According to r2SCAN, ScIrAl intermetallic (space group Pnma) has an optical absorption per unit volume of a small spherical particle in water between 400 and 700 nm of 13 μm²/μm³ and an optical absorption per unit volume of a small spherical particle in water between 700 and 1350 nm of 5.5 μm²/μm³. At the r2SCAN+rVV10 level, Hg2AsF6 (space group C2/m) shows an optical absorption per unit volume of a small spherical particle in water between 400 and 700 nm of 36 μm²/μm³ and an optical absorption per unit volume of a small spherical particle in water between 700 and 1350 nm of 0.52 μm²/μm³. At the r2SCAN+rVV10 level, Ba$_{4}$AgZn intermetallic (space group P4/mmm) shows an optical absorption per unit volume of a small spherical particle in water between 400 and 700 nm of 37 μm²/μm³ and an optical absorption per unit volume of a small spherical particle in water between 700 and 1350 nm of 7.9 μm²/μm³. At the r2SCAN level, MgAg$_{8}$ intermetallic (space group I4/mmm) shows an optical absorption per unit volume of a small spherical particle in water between 400 and 700 nm of 49 μm²/μm³ and an optical absorption per unit volume of a small spherical particle in water between 700 and 1350 nm of 0.51 μm²/μm³. According to r2SCAN, Ga$_{7}$Sn intermetallic (space group Fm-3m) has an optical absorption per unit volume of a small spherical particle in water between 400 and 700 nm of 2.3 μm²/μm³ and an optical absorption per unit volume of a small spherical particle in water between 700 and 1350 nm of 0.79 μm²/μm³. At the r2SCAN level, YAg$_{3}$Al intermetallic (space group P2$_{1}$/m) shows an optical absorption per unit volume of a small spherical particle in water between 400 and 700 nm of 23 μm²/μm³ and an optical absorption per unit volume of a small spherical particle in water between 700 and 1350 nm of 4.3 μm²/μm³. At the r2SCAN level, Nb$_{4}$V$_{3}$Mo$_{4}$ intermetallic (space group C2/m) shows an optical absorption per unit volume of a small spherical particle in water between 400 and 700 nm of 11 μm²/μm³ and an optical absorption per unit volume of a small spherical particle in water between 700 and 1350 nm of 3.7 μm²/μm³. According to r2SCAN, Mg$_{3}$Au$_{4}$Al intermetallic (space group P4/mmm) has an optical absorption per unit volume of a small spherical particle in water between 400 and 700 nm of 7.3 μm²/μm³ and an optical absorption per unit volume of a small spherical particle in water between 700 and 1350 nm of 2.4 μm²/μm³. At the r2SCAN level, Sr$_{6}$PdAg$_{5}$ intermetallic (space group Cmmm) shows an optical absorption per unit volume of a small spherical particle in water between 400 and 700 nm of 31 μm²/μm³ and an optical absorption per unit volume of a small spherical particle in water between 700 and 1350 nm of 14 μm²/μm³. At the r2SCAN level, Mo2RuB2 (space group Pnnm) shows an optical absorption per unit volume of a small spherical particle in water between 400 and 700 nm of 11 μm²/μm³ and an optical absorption per unit volume of a small spherical particle in water between 700 and 1350 nm of 3.3 μm²/μm³. According to r2SCAN, Mn$_{3}$ZnC (manganese zinc carbide) (space group Pm-3m) has an optical absorption per unit volume of a small spherical particle in water between 400 and 700 nm of 16 μm²/μm³ and an optical absorption per unit volume of a small spherical particle in water between 700 and 1350 nm of 6.0 μm²/μm³. According to r2SCAN, MgRhIn4 (space group Pmma) has an optical absorption per unit volume of a small spherical particle in water between 400 and 700 nm of 11 μm²/μm³ and an optical absorption per unit volume of a small spherical particle in water between 700 and 1350 nm of 3.3 μm²/μm³.